First-principles data

At the r²SCAN level, 189Os Mössbauer spectroscopy of FeSi-type OsSi (space group P2₁3, no. 198) shows an Os Mössbauer isomer shift with respect to the ¹⁸⁹Ir source of 0.91 mm/s.
According to r²SCAN, tetragonal BaCuZnGa₂ (space group I4̄m2, no. 119) has a maximum ρλ over the transport axes of 16.7 ×10⁻¹⁶ Ω m².
According to r²SCAN+SOC, tetragonal WNi₁₄Ga (space group P4/mmm, no. 123) has a μ_orb of W (spins ∥ c) of 0.000 μ_B and a local orbital moment on W for spin quantisation along the a axis of -0.003 μ_B.
According to r²SCAN, trigonal CsNaThF₆ (space group P3̄, no. 147) has a valence-band hole effective mass within the ab plane of 16 m0 and a hole effective mass along the c axis of 47 m0.
According to r²SCAN, rhombohedral NiPt₁₂Cu₆ (space group R3̄, no. 148) has a modulus of the Ni atomic spin moment with SO coupling of 0.63 μ_B and a total spin magnetization with SOC of 0.86 μB per formula unit.
According to r²SCAN+rVV10, rhombohedral Ca₂NiIr (space group R3m, no. 160) has a Fermi-level density of states of 0.90 per eV per atom.
At the r²SCAN level, tetragonal Ti₂MnCoRh₂Al₂ (space group P4̄m2, no. 115) shows a magnetization of 0.17 T and a spin polarization at the Fermi level of -28 %.
According to r²SCAN, HfTiIn2 (space group P4/mmm) has a CIELAB lightness L* of 74, a CIE 1976 a* coordinate of 1, a CIELAB yellow-blue coordinate b* of 1 and a chroma in the CIE L*a*b* colour space of 1.
According to r²SCAN+rVV10, hexagonal LiBa₂CuAs₂ (space group P6̄m2, no. 187) has an abs(C_Q) for Ba of 31.8 MHz, a highest zero-field quadrupole resonance frequency of the Ba nuclei of 15.9 MHz, a V_zz(Cu) of 9.77 ×10²¹ V/m², a η of the EFG at Cu of 0.00, an abs(C_Q) for Cu of 52.0 MHz and a highest zero-field quadrupole resonance frequency of the Cu nuclei of 26.0 MHz.
According to r²SCAN, tetragonal La₃Ag₂ (space group P4/mmm, no. 123) has a net magnetic moment μ of 0.0 μB/atom.
At the r²SCAN level, LaYGa (space group Pnma) shows a n(Ga 4s) per atom summed over filled states of 1.2, a centroid of the occupied Ga 4s PDOS (E_F = 0) of -6.07 eV, a n(Ga 4p) per atom summed over filled states of 2.5 and a centroid of the occupied Ga 4p PDOS (E_F = 0) of -1.41 eV.
At the r²SCAN+rVV10 level, monoclinic TlPHSe₃ (space group C2/m, no. 12) shows an energy spacing of the two uppermost valence bands of 0.20 eV.